Calculated properties

Ba<sub>3</sub>Ge<sub>16</sub>Ir<sub>4</sub> (Fmmm), substitutional Y impurity at the Ba site (18-fold site), 1 out of 6 | r2SCAN+rVV10 | substitutional energy: 0.7 eV
rhombohedral BiFeO<sub>3</sub>, substitutional Re impurity at the Fe site, 1 out of 8 | DFT-PBEsol | substitutional energy: 0.7 eV